Within DFT-r2SCAN, CoFe2O4 (Fd-3m) (-3% biaxial strain in the (001) plane) (remark: doubtful) is found to have a V/N of 10.5 A^3/atom. Cu8S5Se3 (P3m1, trigonal) was studied in vdW-DF-cx, where its DOS within ~0.4 eV of EF equals 0.761 states/eV per atom.